Within r²SCAN+rVV10, a single Mo adatom on the Ru_0.75Ni_0.25 top layer of Ru(0001) (remark: the added element's arrangement is assumed) is found to have a shortest distance to an Ru atom at the most stable adsorption site of 2.33 Å, a vertical adatom height in the most favourable adsorption site, referenced to the clean surface's outermost atom of 1.67 Å, a Bader charge in the most favourable adsorption site of 0.50 e and a magnitude of the Hirshfeld atomic spin population N↑ − N↓ of the adatom at the minimum-energy site of 0.00 μB.